Simulation summary

CuIr (space group R-3m) was studied in PBEsol, where its formation energy per atom equals 0.11 eV/atom.